VPt<sub>3</sub>Se<sub>5</sub>Te<sub>3</sub> (P3m1), antimony atom occupying a tellurium lattice site (site 2 of 3), 1 in every 9 substituted by SevenNet-0 (machine-learned potential) (remark: doubtful: it includes the strain energy of another functional's geometry) → substitution energy -0.2 eV
Sc2RuSn (P4/mmm), (110) surface, 6.8 Å film by r²SCAN+SOC → work function 4.0 eV
titanium tin antimonide (Ti<sub>6</sub>SnSb<sub>2</sub>), thin film exposing the (10-10) face, film thickness ~12 Å, plane indexed on the ordered lattice, Ta replacing the outermost Ti atoms by PBEsol+DMFT → maximum long-time d-shell magnetic moment in the paramagnetic phase 0.341 μ_B, maximum instantaneous local moment of a d shell 1.701 μ_B, m*/m<sub>band</sub> 1.264
intermetallic Zr<sub>2</sub>FeIn (P4/mmm) by MACE-MPA-0 (machine-learned potential) → enthalpy of formation -0.2 eV atom⁻¹
La<sub>8</sub>Ge<sub>3</sub>Se<sub>5</sub> (R-3m), sulfur atom occupying a selenium lattice site (site 1 of 3), 1 in every 10 substituted by LDA → electronic density of states near the Fermi level (within about 0.4 eV) 0.304 states/eV per atom
α-PbO2-type GeO<sub>2</sub>, ruthenium atom occupying a germanium lattice site, 1 in every 8 substituted by r²SCAN+D3(BJ) → total spin moment per cell 2 μ_B, largest single-site spin moment (m<sub>max</sub>) 1.237 μ_B
zirconium nickel germanide (ZrNi<sub>6</sub>Ge<sub>6</sub>) (P-31m) by PBEsol+DMFT → maximum long-time d-shell magnetic moment in the paramagnetic phase 0.066 μ_B, maximum instantaneous local moment of a d shell 0.985 μ_B
radium gallium bromide (RaGa<sub>2</sub>Br<sub>6</sub>) (R3), two-dimensional crystal, 1 monolayer by r²SCAN+D3(BJ) → computed VBM–CBM gap 3.9 eV
manganese copper oxide (Mn<sub>4</sub>CuO<sub>8</sub>) (C2/m) by GGA-PBEsol → lattice constant a 9.814 angstrom, b-axis lattice constant 5.619 angstrom, c-axis lattice parameter 6.512 angstrom, calculated density 4.944 g cm⁻³, average nearest-neighbour interatomic distance 1.905 angstrom, angle between the a and c axes of the conventional cell 129.7 deg
G-phase MnAl<sub>12</sub>, vanadium atom occupying a manganese lattice site, 1 in every 4 substituted by MS-B86bl → electronic density of states near the Fermi level (within about 0.4 eV) 0.328 states/eV per atom
copper germanide (Cu<sub>5</sub>Ge) (C2/m), (100) surface plane, 3.8 Å thick layer by HSE12s (remark: doubtful) → work function 3.9 eV
calcium yttrium silver sulfide (Ca<sub>3</sub>Y<sub>3</sub>AgS<sub>8</sub>) (R-3m), neutral calcium vacancy, 30-atom host supercell by RS-DDH → computed largest eigenvalue gap in the neighborhood of the Fermi level 1.001 eV, computed gap between the highest occupied and lowest unoccupied levels 1.001 eV, total spin moment per cell 2 μ_B, largest single-site spin moment (m<sub>max</sub>) 0.252 μ_B
(110) intermetallic NbW<sub>2</sub>Mo surface (F-43m), 4.5 Å thick layer by MACE-MPA-0 (machine-learned potential) → surface energy 2.7 J/m^2
(110) intermetallic Nb<sub>2</sub>RhCo surface (P4/mmm), 5.9 Å thick layer by r²SCAN+rVV10 → work function 4.3 eV
strontium cadmium antimonide (Sr<sub>2</sub>CdSb<sub>2</sub>) (Cmc2<sub>1</sub>), (110) surface plane, 9.1 Å thick layer by r²SCAN → E<sub>vac</sub> − E<sub>CBM</sub> 2.2 eV
(100) Tl<sub>6</sub>SePo<sub>2</sub> surface (C2/m), 8.9 Å thick layer by HSE → computed VBM–CBM gap 0.0 eV